First-principles data

r2SCAN+U run on TlCa₅Co₂Se₈O₂₄ (C2) finished: shear modulus G = 17 GPa, Young modulus = 46 GPa
r²SCAN run on Ti₆CN₃ (P2₁/m) finished: shear modulus G = 121 GPa, Young modulus = 306 GPa
r²SCAN run on scandium tantalum nitride (Sc₃TaN₄) (Cmmm) finished: shear modulus G = 187 GPa, Young modulus = 449 GPa
r2SCAN+rVV10 run on silver bismuth telluride (AgBiTe₂) (R-3m) finished: shear modulus G = 21.3 GPa, Young modulus = 56.7 GPa
r²SCAN run on lithium vanadium oxide (LiV₆O₇) (C2/m) finished: shear modulus G = 96 GPa, Young modulus = 243 GPa
r2SCAN+rVV10 run on beta-NaFeO2-type ZnGeN₂ finished: shear modulus G = 103 GPa, Young modulus = 262 GPa
PBEsol run on Y₄Sb₃O (P4/nmm) finished: shear modulus G = 38 GPa, Young modulus = 97 GPa
r2SCAN+rVV10 run on calcium cadmium oxide (Ca₃Cd₂O₅) (R-3m) finished: shear modulus G = 66 GPa, Young modulus = 169 GPa
r²SCAN run on Ti₅Os₄ intermetallic (P-3m1) finished: shear modulus G = 130 GPa, Young modulus = 330 GPa
r²SCAN run on CmSiO₄ (I4₁/amd) finished: shear modulus G = 60 GPa, Young modulus = 158 GPa
r²SCAN run on strontium oxide (SrO) (P-3m1) finished: shear modulus G = 55 GPa, Young modulus = 137 GPa; vs experiment: SrO (Fm-3m): Young's modulus 142.3 GPa (300 K, Hill average of single-crystal elastic constants); SrO (rocksalt, Fm-3m): shear modulus 59 GPa
r²SCAN run on Ti2TaAu2B4 (P-3m1) finished: shear modulus G = 101 GPa, Young modulus = 259 GPa